Calculated properties

Compound, Space group, Method, Rigidity modulus [GPa], Elastic modulus (E) [GPa]
Cu2PSe4, "I-42m, No. 121", r2SCAN, 14, 37
MgCaSb, "I4/mmm, No. 139", r²SCAN+rVV10, 34, 82